Computed values

Cd2SeTe in Cm by HSE → calculated smallest direct gap 1.306 eV